Simulation summary

RPBE on rescaled rev-vdW-DF2 geometries run on Ga-substituted CoSi₂(111) (Si-terminated, one Si → Ga, site depth 1.5 Å) (remark: the same calculation in rev-vdW-DF2 missed its lab check on pure metals; the thin clean slab is slightly more stable with its upper planes slid) finished: substitution energy (Ga taken from gaseous GaH3 minus 3/2 H2, Si returned to solid Si) = -0.39 eV, segregation energy (from the like site 6.1 Å deep, negative if this site is favored) = 0.09 eV
r2SCAN+rVV10 run on clean W(110) surface, reaction Hf(NMe2)4 → C8H23HfN4* + H* (by C-H scission; Hf(NMe2)4 = tetrakis(dimethylamido)hafnium) at a full inhibitor layer of diethyl sulfide (bound by Et2S → C2H5S* + C2H5*; 2.7 per nm²), less one molecule per cell,, 1.48 nm² cell (remark: an unconfirmed saddle; the inhibitors move aside, over an unknown barrier) finished: Bader charge of the reacting W atom at the transition state = 0.26 e, Bader charge of the reacting C atom at the transition state = 0.21 e, Bader charge of the reacting H atom at the transition state = -0.22 e
r2SCAN+rVV10 run on amorphous Al₂O₃ bearing 7.2 OH groups per square nanometer, surface O atom (bonded to Al, and to N of the adsorbate; 0.6 Å below the adsorbate-free surface's top heavy atom) beside reacted NH (turned into NH2 (with H from the slab, on O)), coverage 0.90 per nm² (remark: one small patch, and a learned potential made the glass; the surface is metastable, as it has a lower form; other products may be lower) finished: bond length O-Al = 1.83 Å, bond length O-N (to the adsorbate) = 1.43 Å
r2SCAN+rVV10 run on hydrogenated amorphous carbon (a-C:H) with 36% H (modelled as C96H54), one N2 molecule, at one cell's bottleneck, in a ring of 26 C atoms, centred 1.4 Å from the nearest atom of the undisturbed glass, closest contact N to H 1.69 Å, at the transition state (remark: the glass is a bond-switching model; for the intact gas, which may also react with the glass) finished: Bader charge of the molecule = -0.13 e, bond length in the molecule = 1.119 Å, largest displacement of an atom of the glass = 0.83 Å, strain energy of the glass = 0.66 eV